| formula | space group | functional | remark | highest zone-center phonon frequency [cm⁻¹] |
|---|---|---|---|---|
| Lu3NbO7 | Cmcm | SevenNet-l3i5 (machine-learned potential) | without LO-TO splitting | 897 |
| calcium magnesium oxide CaMg3O4 | Cmmm, No. 65 | r2SCAN | without LO-TO splitting | 597 |